DFT results

| Compound | System | Method | Shortest bond from adsorbate O to surface Nb [angstrom] |
|---|---|---|---|
| O2 adsorbed on bare Nb(110) | coverage 0.81 per nm², reacted: split into 2 × O (on Nb), 1 O-O bond opened | rev-vdW-DF2 | 2.03 |